First-principles data

According to r2SCAN meta-GGA, Au2PdZr (Pmmn) has a magnetic moment of 0.00 μ_B/atom.
At the r²SCAN+rVV10 level, I4/m Zr5Te4(100) on P4mm PbTiO3(100) shows a minimum distance across the interface d_min of 1.95 Å and an interface dipole potential step ΔV of -0.0978 eV.
According to r²SCAN+rVV10, Fm-3m NbN(100) on Fm-3m Rb2O(110), fit 4 (remark: this method failed a lab check: work of separation) has a W_sep of 1.04 J m-2.
At the r²SCAN+rVV10 with HSE06 band edges level, the Bi2S3 (100) [Pnma]/GdGaO3 (001) [Pnma] heterointerface (remark: 4f levels left out) shows an E_v(Bi2S3) - E_v(GdGaO3) of 1.37 eV and an E_c(Bi2S3) - E_c(GdGaO3) of -2.82 eV.
According to r2SCAN meta-GGA, Li2SiS3 (Cmc21) has an incompressibility of 39 GPa.
According to r²SCAN+rVV10, Pmmn Cu3Al(001) on P4/nmm AgLaOS(103) has a minimum distance across the interface d_min of 1.81 Å and an interface dipole potential step ΔV of 0.724 eV.
According to r²SCAN+rVV10, Fd-3m LaRu2(110) on P31c Si3N4(10-10) has a minimum distance across the interface d_min of 2.08 Å and an interface dipole potential step ΔV of -2.15 eV.
According to r2SCAN meta-GGA, AlZnAsSe (Pmn21) has an incompressibility of 69 GPa.